{"formula": "Cu3TaTe4", "sg": "P-43m", "xc": "r²SCAN+rVV10", "E_f [eV/atom]": -0.3}
{"formula": "KLiCd3S4", "sg": "R3m, no. 160", "xc": "HSEsol", "E_f [eV/atom]": -1.0}
{"formula": "Rb3P2Br9", "sg": "P-3m1, no. 164", "xc": "r²SCAN+rVV10", "E_f [eV/atom]": -1.1}
{"formula": "C6H16P2O4", "sg": "P-1", "xc": "r²SCAN+rVV10", "E_f [eV/atom]": -0.4}
{"formula": "CuGaCl4", "sg": "P-42c, no. 112", "xc": "r²SCAN+rVV10", "E_f [eV/atom]": -1.2}
{"formula": "ThAuAs2", "sg": "I4/mmm, no. 139", "xc": "r²SCAN", "E_f [eV/atom]": -0.9}
{"formula": "Na2Li2SrP2", "sg": "R-3m, no. 166", "xc": "LAK", "E_f [eV/atom]": -0.8}
{"formula": "La2Ni2I", "sg": "C2/m, no. 12", "case": "no spin", "xc": "r²SCAN", "E_f [eV/atom]": -0.7}
{"formula": "Sr2ScTaO6", "sg": "C2/m", "xc": "HSE", "E_f [eV/atom]": -3.3}
{"formula": "MoF3", "sg": "P6_3/mcm, no. 193", "xc": "r²SCAN+U", "E_f [eV/atom]": -2.6}
{"formula": "Cs2Se2", "sg": "Pbam, no. 55", "xc": "r²SCAN+rVV10", "E_f [eV/atom]": -1.2}
{"formula": "K5CuSb2", "sg": "R-3m", "xc": "HSEsol", "E_f [eV/atom]": -0.4}
{"formula": "Mn5Fe2S8", "sg": "Amm2, no. 38", "xc": "r²SCAN", "E_f [eV/atom]": -0.9}
{"formula": "Pb2FeO3Br", "sg": "P4/nmm, no. 129", "xc": "r²SCAN+U+rVV10", "E_f [eV/atom]": -1.3}
{"formula": "Lu2TiO5", "sg": "C2/m, no. 12", "xc": "r²SCAN", "E_f [eV/atom]": -3.7}
{"formula": "NaAl2F7", "sg": "I4/mmm", "xc": "r²SCAN", "E_f [eV/atom]": -3.5}